{"formula": "missing Si atom close to the SiO2/Si(111) heterointerface", "case": "site bonded to 1 O + 3 Si, 0.7 Å into Si from interface 2", "xc": "HSE06 hybrid DFT", "remark": "one site in one model; one charge is only metastable; a nearby site is lower; a lower state of another sort isn't counted; the defect moves or rebonds away from this site; this method missed its lab check; includes rebonding", "vertical trap level ET − EV(Si) for charge +2 → +1 [eV]": 0.11, "Franck-Condon relaxation energy in charge state +1 after the vertical transition from +2 [eV]": 0.84, "offset ΔQ of the potential energy minima in the configuration coordinate diagram, +2/+1 [amu^½ Å]": 14.3}
{"formula": "AlN(10-10) (clean surface)", "case": "surface Al atom (bonded to 3 N, and to F of the adsorbate; level with the adsorbate-free surface's top heavy atom; one of 4 alike) beside reacted MoF6 (split into F4Mo (on Al and N) and 2 × F (on Al)), adsorbed at a surface density of 1.08 × 10¹⁴ per cm²", "xc": "PBEsol ΔSCF on r2SCAN+rVV10 geometries", "remark": "its lab check passed, but had no case like this; its calibration, in a metal, may not carry over; other products may be lower", "BE(Al 2p3/2) relative to E_vac of the surface prior to adsorption (single-line experimental calibration) [eV]": 78.02}
{"formula": "Si0.5Ge0.5(100)-(2×1) with the dangling bond of every dimer atom saturated by one Cl", "case": "O atom (bonded to O, and to Si of the surface; O-O 1.51 Å, O-surface Si 1.76 Å) of intact adsorbed O2, adsorbed at a surface density of 0.82 × 10¹⁴ per cm²", "xc": "HSE06 ΔSCF on r2SCAN+rVV10 geometries", "remark": "one random arrangement of the alloy; at best metastable, as a reacted form is lower; a bond of the surface opens; less sure, as electrons probably drifted into a level that the hole pulls down", "BE(O 1s) relative to E_vac of the surface prior to adsorption (single-line experimental calibration) [eV]": 537.23}
{"formula": "ZrN(100) at zero adsorbate coverage", "case": "etch step *NH + HF(g) → F (on 1 Zr) + *NH-H (HF splitting its H-F bond; once the site has reacted with 1 HF), 1.36 nm^2 surface supercell", "xc": "rev-vdW-DF2//r2SCAN+rVV10", "remark": "not checked against measurements", "binding energy of the reactant on the surface before reaction (negative if bound) [eV]": -1.19, "reaction energy ΔEr from the isolated reactants to the product [eV]": -1.88}
{"formula": "Ta(110) at a terrace loading of 0.8 Cl/nm²", "case": "etch step *TaOCl + *Cl → TaOCl2(g) (the Ta is an adatom, and takes Cl from the terrace), 1.23 nm^2 surface supercell", "xc": "RPBE//r2SCAN+rVV10", "remark": "not checked against measurements; a higher saddle may lie on the way; the open-shell product is less sure", "overall activation energy with desorption included, taken as the largest climb from any state to a later one [eV]": 3.69}
{"formula": "α-quartz SiO2(10-10) surface with 7.6 vicinal Si-OH groups per nm²", "case": "etch step (*O)SiF3 + HF(g) → *OH + SiF4(g) (HF breaking the last Si-O back bond; once the site has reacted with 2 HF), supercell cross-section 1.31 nm²", "xc": "HSE06-D3(BJ)//r2SCAN+rVV10 with a ωB97M-V cluster correction", "remark": "r2SCAN+rVV10 missed its lab check on barriers", "Ea (from the adsorbed state) [eV]": 1.36, "barrier height relative to the separated reactants [eV]": 0.79, "backward barrier from the surface-bound products [eV]": 1.31}
{"formula": "NbN(100) + 5.2 H/nm² (adsorbed on the bare surface)", "case": "0.78 nm^2 surface supercell", "xc": "r2SCAN+rVV10", "remark": "a rebuilt layer, which a real surface needn't reach; from a provisional projection", "average Nb-N back-bond ICOHP before surface modification (bonds that stay intact, surface Nb that receives 1 added H) [eV]": -3.40, "avg. ICOHP (Nb–N back bonds, intact), after modification, surface Nb bound to 1 added H [eV]": -3.46}
{"formula": "β-ZrF4(100) with one ZrF4 adunit", "case": "reaction Zr(HCOO)2* + F* + HCOOH(g) → Zr(HCOO)3* + HF(g) at the added Zr atom (originally bonded to 6 F), 1.54 nm^2 surface supercell", "xc": "RPBE//r2SCAN+rVV10", "remark": "not checked against measurements", "energy of reaction for ligand uptake [eV]": -0.01}
{"formula": "Mn_6 cluster adsorbed on Ti(0001)", "case": "lowest-energy isomer identified, without surface reaction", "xc": "RPBE", "remark": "the same calculation in r2SCAN+rVV10 missed its lab check; the slab's magnetism may be an artefact; a cluster changed between flat and heaped in this method; its magnetic state differs between methods", "Eb = [n E_adatom/slab − E_cluster/slab − (n − 1) E_slab]/n [eV]": 0.19, "average energy per atom needed to remove all atoms of the cluster from the surface to vacuum as free atoms [eV]": 2.98}
{"formula": "monoclinic ZrO2", "sg": "P21/c", "case": "defect pair of a C atom occupying an O lattice site and a Si atom occupying a Zr lattice site, charge -1, spin 1/2, on the O site with 4 Zr at a mean 2.21 Å, about C1 symmetry, nucleus: Si with 3 O at 1.66 to 1.73 Å and 1 C at 1.86 Å, part of the defect, 1.86 Å from the atom with the most spin", "xc": "PBEsol on HSE06 geometries", "remark": "this charge is never the stable one; the isotropic part lacks core polarization", "²⁹Si isotropic hyperfine coupling constant [MHz]": 40.5, "anisotropic ²⁹Si hyperfine constant b (A∥ = a + 2b) [MHz]": -1.36}
{"formula": "Mo interstitial in a-TiSi2O6", "case": "q = 0, cell-to-cell mean", "xc": "r2SCAN+rVV10 on r2SCAN geometries", "remark": "not checked against measurements; a learned potential made the glass; charge or spin leaves the guest in some cells; an electronic state is unsure", "migration energy barrier to a distance of 10 Å, referenced to the lowest site [eV]": 2.73}
{"formula": "bare Nb(110) substrate", "case": "ordered monolayer of the phosphonic acid C12H27O3P (R-PO(OH)2 → RPO3H* + ½ H2, R = dodecyl)", "xc": "rev-vdW-DF2", "remark": "not checked against measurements; a small difference, which magnifies errors", "energy change per molecule added on taking the packing density from 3.72 to 4.34 per nm² (negative if energy is released) [eV]": -3.7, "energy change per molecule added on taking the packing density from 4.34 to 5.21 per nm² (negative if energy is released) [eV]": -3.6}